Calculated properties

* Cu monomer on Mo(110) with a quarter of the first-layer atoms replaced by Ag: r2SCAN+rVV10 (remark: this method missed its lab check on metal adatoms; the added element's arrangement is assumed) Ead, free-atom reference (negative for exothermic adsorption) -3.789 eV